Simulation summary

DFT-r2SCAN gives the (11-20) surface of V2IrC (R3m) (7.1 Å film) a vacuum work function of 4.16 eV.
HSE03 gives a (100) slab of BaMnP (P4/nmm) (slab thickness = 5.7 Å) (remark: doubtful) a vacuum work function of 2.64 eV.